r2SCAN+rVV10 predicts that BaCdSiS4 (space group Ama2, #40) has a magnetic moment of 0.0 μB per atom. PBEsol predicts that InMoN2 (space group P3m1) has a magnetic moment of 0.0 μB per atom. r2SCAN predicts that Ca2PdV2O8 (space group P-1, #2) has a magnetic moment of 0.0 μB per atom. r2SCAN+rVV10 predicts that Li2MgGe2Te2Se2 (space group R-3m, #166) has a magnetic moment of 0.0 μB per atom. r2SCAN gives BaLa2Si2O8 (space group C2/c) a magnetic moment of 0.0 μB per atom. r2SCAN+U gives scheelite-type lutetium orthovanadate a magnetic moment of 0.0 μB per atom. r2SCAN predicts that PtBeSi (space group Pnma, #62) has a magnetic moment of 0.0 μB per atom. r2SCAN gives TaNbC (space group P3m1, #156) a magnetic moment of 0.0 μB per atom. r2SCAN+rVV10 predicts that MgTe (magnesium telluride) (space group Pnnm, #58) has a magnetic moment of 0.0 μB per atom. r2SCAN+rVV10 gives Hg(NH2)Cl (ammoniated mercury) (space group Pmma, #51) a magnetic moment of 0.0 μB per atom. r2SCAN+rVV10 gives Sb(BO3)(TeO3) (space group P2_1, #4) a magnetic moment of 0.0 μB per atom. r2SCAN0 predicts that NaHoF4 (space group I4/mcm) (remark: 4f moments left out) has a magnetic moment of 0.0 μB per atom.